Computed values

Al2 Mg3 Sc2 (#65) by r²SCAN => permittivity at 633 nm (ε1) -12, permittivity at 633 nm (ε2) 22
Ga2 Mg4 Y1 (#65) by r²SCAN => permittivity at 633 nm (ε1) -7.7, permittivity at 633 nm (ε2) 28
AgAu14Sn (P4/mmm) by r²SCAN => permittivity at 633 nm (ε1) -12, permittivity at 633 nm (ε2) 6.5
Ag1 Pt2 Y4 (#166) by r²SCAN => permittivity at 633 nm (ε1) -6.1, permittivity at 633 nm (ε2) 7.3
Cu1 Ga2 La1 Si1 (#44) by r²SCAN => permittivity at 633 nm (ε1) 2.4, permittivity at 633 nm (ε2) 24
Co4 Si6 Sr1 (#121) by r²SCAN => permittivity at 633 nm (ε1) 19, permittivity at 633 nm (ε2) 18
C3 Cl4 La8 N1 (#166) by r²SCAN => permittivity at 633 nm (ε1) 1.1, permittivity at 633 nm (ε2) 4.3
Ir1 Sn1 Y1 (#189) by r²SCAN => permittivity at 633 nm (ε1) 7.0, permittivity at 633 nm (ε2) 13
Ni3 Pd1 Sb4 Sr2 (#115) by r²SCAN => permittivity at 633 nm (ε1) -3.4, permittivity at 633 nm (ε2) 8.3
In1 S8 Zr4 (#166) by r2SCAN+rVV10 => permittivity at 633 nm (ε1) 8.2, permittivity at 633 nm (ε2) 3.3
Ca2 Ga3 Rh4 Zn1 (#115) by r²SCAN => permittivity at 633 nm (ε1) -7.5, permittivity at 633 nm (ε2) 18
Ag1 Ni5 Te8 (#216) by r²SCAN => permittivity at 633 nm (ε1) -4.9, permittivity at 633 nm (ε2) 14
C5 Ta6 (#12) by r²SCAN => permittivity at 633 nm (ε1) -2.1, permittivity at 633 nm (ε2) 29
Co1 Ir1 Mg1 Nb1 (#216) by r²SCAN => permittivity at 633 nm (ε1) 16, permittivity at 633 nm (ε2) 23
Ir3 W1 Y2 (#194) by r²SCAN => permittivity at 633 nm (ε1) 6.2, permittivity at 633 nm (ε2) 22
La1 Pd2 Sn2 (#129) by r²SCAN => permittivity at 633 nm (ε1) -6.5, permittivity at 633 nm (ε2) 14
Ni12 Si7 Y2 (#174) by r²SCAN => permittivity at 633 nm (ε1) -2.6, permittivity at 633 nm (ε2) 15
S1 Sc2 Y1 (#160) by r²SCAN => permittivity at 633 nm (ε1) -3.5, permittivity at 633 nm (ε2) 16
Ga4 In3 Mg1 (#12) by r²SCAN => permittivity at 633 nm (ε1) -39, permittivity at 633 nm (ε2) 27
In1 Mg1 Ni1 (#11) by r²SCAN => permittivity at 633 nm (ε1) -2.1, permittivity at 633 nm (ε2) 13
Ca1 Ga2 Mg1 Zn2 (#164) by r²SCAN => permittivity at 633 nm (ε1) 3.8, permittivity at 633 nm (ε2) 26
Be4 Mn1 Ru1 (#216) by r²SCAN => permittivity at 633 nm (ε1) 13, permittivity at 633 nm (ε2) 24
B7 Mo3 Y1 (#62) by r²SCAN => permittivity at 633 nm (ε1) 5.6, permittivity at 633 nm (ε2) 22
Au5 Ga1 Mg2 (#55) by r²SCAN => permittivity at 633 nm (ε1) -21, permittivity at 633 nm (ε2) 16